## orthorhombic AlGa₃AsSb₃ (space group Pmm2)
HSE12 results
remark: doubtful: it includes the strain energy of another functional's geometry
alloy formation enthalpy from the Pmm2 parent compounds Ga₄AsSb₃ and Al₄AsSb₃: -7.056 meV atom⁻¹